Calculated properties

Task: estimate the HSE06 on r²SCAN geometries result for an O atom (neighbours Ga at 1.94 Å (which has 4 O), Zn at 2.05 Å (4 O), In at 2.11 Å (6 O); 2.52 Å from the defect) at an O vacancy holding one H (charge 0; as H on metal; the missing O was bonded to 2 In and 1 Ga; nearest metals Ga at 1.6 Å, In at 1.7 Å, Ga at 3.3 Å, In at 3.4 Å and Zn at 3.5 Å) in amorphous In-Ga-Zn-O (In:Ga:Zn = 2:1:2) (remark: not checked against measurements; a learned potential made the glass; it may ionize in a larger cell; this form is never the stable one in HSE06).
Answer: A_iso(¹⁷O) -45.9 MHz, smallest-magnitude ¹⁷O A-tensor principal component -34.5 MHz, ¹⁷O HFC tensor principal value of intermediate magnitude -34.9 MHz and principal ¹⁷O hyperfine coupling constant of largest magnitude -68.4 MHz

Task: estimate the ωB97M-V/SMD//B3LYP-D4 result for the first intermediate in the aqueous cleavage of the Si-N bond of SiH(OH)2-NHSiH3 (a cluster model of silicon nitride) by F⁻ with NH4⁺ (3 further explicit waters, etchant at 1 mol/L, its parts already together, associative path; at this point: adduct).
Answer: WBI of the Si–N bond to the leaving group 0.75, IAO atomic charge at the Si centre 1.61 e, intrinsic atomic orbital (IAO) charge of the departing nitrogen -1.19 e and Wiberg bond index (WBI) for the new Si-F bond 0.42

Task: estimate the RPBE//rev-vdW-DF2 result for the reaction NiCp(NO)* → Ni(NO)* + (Cp)* on Ni/Si-terminated NiSi(111) precovered with 5.2 Cl per nm² (surface cell area 1.16 nm²) (remark: the layer rearranges into a higher form than its reference, and a lower one may exist; the saddle has no imaginary mode on a rigid slab; the surface itself rearranges; the search may have missed a lower arrangement of the layer; a lower path may have been missed; DFT didn't follow the whole path; the reactant is unbound in this method, so this means little).
Answer: activation energy (E_a) relative to the adsorbed reactant state 2.04 eV

Task: estimate the optB88-vdW//rev-vdW-DF2 result for the reaction Ir(C2H4)2(acac)* → Ir(C2H4)2* + acac* on Ir(211) precovered with 7.7 CO per nm² (1.82 nm² cell, acac: acetylacetonate) (remark: the same calculation in rev-vdW-DF2 missed its lab check on clean surfaces' barriers; the barrier may be too high, as the path starts above the reactants' lowest state; DFT didn't follow the whole path; it binds differently on the clean surface).
Answer: ΔE_a,app (covered − clean), with gas-phase reference states 2.55 eV